DFT results

reaction Ru(acac)3(g) + 9 (CH3)2NNH2(g) → Ru(s) + 9 CH3NCH2(g) + 9 HCN(g) + 6 CO(g) + 39/2 H2(g), acac: acetylacetonate by RPBE//rev-vdW-DF2 (remark: this method missed its lab check, putting depositions too far uphill) => electronic contribution to the reaction energy 19.80 eV, reaction free energy at 200 °C with each gas at 1 bar -9.13 eV, reaction free energy at 300 °C with each gas at 1 bar -13.95 eV, reaction free energy at 400 °C with each gas at 1 bar -18.83 eV
InGaZnO4 (IGZO) (P2/m), substitutional N on the O site complexed with a Zn-on-Ga antisite defect, Ga and Zn ordered in rows, charge +1, spin 1/2, on the O site with 2 Ga and 2 Zn at a mean 1.99 Å, about Cs symmetry, nucleus: Zn with 4 O at 1.91 to 2.01 Å, part of the defect, 3.16 Å from the atom with the most spin by PBEsol on HSE06 geometries (remark: this charge is never the stable one) => ⁶⁷Zn quadrupolar coupling constant CQ 9.87 MHz, spin density integrated over the atom's Voronoi cell 0.000 electrons
Si(100)(2×1) with 0.5 ML OH and 0.5 ML H paired on each dimer, with OH confined to one side of the row, C atom (in C4F5; bonded to 2 F and C; 1.1 Å above the adsorbate-free surface's top heavy atom) of reacted hexafluorobutadiene (split into C4F5 (on Si) and F (on Si)), adsorbed at an areal density of 0.85/nm² by r2SCAN+rVV10 (remark: other products may be lower) => length of the shortest carbon–fluorine bond 1.31 Å, largest bond length d(C–F) 1.32 Å, internuclear distance of the carbon-carbon bond 1.33 Å
hydroxylated (-111) surface of monoclinic ZrO2, with 4.5 bridging OH groups per nm², reaction O-H* + HfCl4 → O-HfCl3* + HCl at a full inhibitor layer of aniline (bound by aniline + OH* → C6H6N* + H2O; 2.3 per nm²), 10 Pa gas pressure, 1.33 nm² cell by transition-state theory on ωB97M-V//r2SCAN+rVV10 (remark: not checked against measurements; an unconfirmed saddle; with estimated vibrations) => log10 of the fraction of impinging molecules that react at 250 °C 0.0